Computed values

PtAl (space group P2/m) / SG4 / electronic DOS in a window of about ±0.4 eV centered on the Fermi energy 0.349 states/eV per atom
CaVNiSb2 (space group F222) / mBEEF / electronic DOS in a window of about ±0.4 eV centered on the Fermi energy 0.479 states/eV per atom / electron spin polarization in an energy window around E_F 3.65 % / largest single-site spin moment (m_max) 2.220 μB